First-principles data

r2SCAN run on alpha-dilanthanum trisulfide, (101)-oriented surface finished: γ_surf = 0.66 J/m^2
r2SCAN+rVV10 run on potassium tin antimonide (KSnSb) (P6₃mc), (0001)-oriented surface finished: γ_surf = 0.45 J/m^2
r2SCAN run on strontium hafnium oxide (Sr₆HfO₈) (Fm3̄m), (311)-oriented surface finished: γ_surf = 1.16 J/m^2
r2SCAN run on V-Ru-Os compound V₂RuOs (Fm3̄m), (211)-oriented surface finished: workfunction = 4.09 eV
r2SCAN, against HSE06's band edges run on antifluorite magnesium methanide, phosphorus at an interstitial site finished: depth of the donor charge transition level from the CBM = 0.24 eV, deepest defect level measured from the nearest band edge = 0.30 eV
r2SCAN run on disodium hexatitanate (C2/m) finished: ρ = 3.51 g/cc, formation energy ΔEcp relative to the most competing phases = -2 meV/atom, cohesive energy = 6.36 eV atom⁻¹
r2SCAN run on praseodymium cobalt boride (PrCo₁₂B₆) (R3̄m) finished: ρ = 8.03 g/cc, formation energy ΔEcp relative to the most competing phases = -5 meV/atom, density of states at the Fermi energy = 0.54 per eV per atom
r2SCAN run on Fe-Co compound FeCo₅ (Cmmm), (131)-oriented surface finished: H₂O adsorption energy using the regularized-restored SCAN (r²SCAN) functional = -0.52 eV
PBEsol run on scheelite strontium tungsten oxide (I4₁/a) finished: average surface energy γ_avg of the Wulff particle = 0.56 J/m^2, dominant facet family's share of the equilibrium crystal shape (ECS) area = 43 %, equilibrium crystal shape (ECS) flatness = 1.22, elongation of the equilibrium crystal habit = 1, degree of sphericity of the equilibrium crystal habit = 0.932, E_form (5 nm NP) = -2.648 eV atom⁻¹
RPBE run on terbium manganese germanide (TbMn₆Ge₆) (P6/mmm), (0001)-oriented surface finished: γ_surf = 1.40 J/m^2
the study of adsorption in HSE06+D4 (starting from r2SCAN's structures) run on copper nickel oxide (Cu₂NiO₃) (Pmmn), (001)-oriented surface, slab: large finished: hydrogen adsorption energy E_ads at the HSE06-D4 level = -0.018 eV
r2SCAN+U run on MoO(PO4) (Cc) finished: ρ = 3.96 g/cc, formation energy ΔEcp relative to the most competing phases = 6 meV/atom [experiment: MoO(PO4) (P4/n): density 4.19 g/cm³ (single crystal, X-ray density, X-ray diffraction)]
vdW-DF3-opt2 run on Ca3Cu2Pb2P4 (P-3m1) finished: elongation of the equilibrium crystal habit = 1, equilibrium crystal shape (ECS) flatness = 4.97, dominant facet family's share of the equilibrium crystal shape (ECS) area = 71 %, average surface energy γ_avg of the Wulff particle = 0.38 J/m^2, E_form (5 nm NP) = -0.643 eV atom⁻¹, degree of sphericity of the equilibrium crystal habit = 0.61
RPBE run on WAl (P4/nmm), (001) surface finished: energy of adsorption of CO (GGA-RPBE) = -0.982 eV
r2SCAN+D4 run on Ag2IF·H2O (P21) finished: net magnetic moment μ = 0.00 Bohr magnetons per atom
r2SCAN run on Ca₃SO₆ (R3̄) finished: net magnetic moment μ = 0.00 Bohr magnetons per atom
r2SCAN run on Ca3Ni2Ge7 (Cmmm) finished: atomic volume = 18.8 Å³/atom
revTPSS run on hafnium tantalum carbide (Hf₂TaC₃) (Pnma), boron at an interstitial site finished: binding energy of a single interstitial B atom = -2.65 eV, ΔV_rel(B_i) = 7.9 Å³, Δμ_tot of the cell upon incorporation of a single B atom = 0.00 μB
r2SCAN+rVV10 run on lithium barium arsenide (LiBaAs) (P6̄m2) finished: compression modulus = 38 GPa
HSE06 run on potassium triniobate (Cmcm) finished: calculated energy gap = 4.21 eV [experiment: optical gap 3.06 eV (solid-state synthesis, photocatalyst powder)]
derived from HSE06, and from the study of self-trapping (r2SCAN, with the carrier's self-interaction removed), with any spin-orbit correction run on cesium calcium hydride (Cs₂CaH₄) (I4/mmm) finished: calculated energy gap, corrected for any spin-orbit coupling, minus the depth of the self-trapped hole (STH) state measured from the VBM = 0.67 eV
r2SCAN run on Bi3InO6 (R-3), (10-10) surface (remark: perhaps lowered by a distortion) finished: γ_surf = 0.41 J/m^2
r2SCAN+rVV10 run on TiMo3As4 (Pm) finished: atomic volume = 16.3 Å³/atom
HSE06 run on Pb₂GeTeSe₂ (P3m1) finished: calculated energy gap = 0.88 eV